DFT results

Calculations on an N atom (in C11H24HfN3; bonded to 2 C and Hf; N-C 1.45 Å, N-Hf 2.08 Å) of reacted HfCp(NMe2)3 (turned into C11H24HfN3 (with H from the slab, on O)) on TiO2(001) (anatase, hydroxylated, terminal OH at 4.7 nm⁻²) (surface coverage 0.78 nm⁻²) with HSE06 ΔSCF on r²SCAN+rVV10 geometries (remark: not checked against measurements; the real surface's full reconstruction is left out; other products may be lower) yield a N 1s core-level shift (CLS) from the N site with 2 C and one Hf as bonded neighbors in gas-phase Hf(C5H5)(NMe2)3 of -0.15 eV.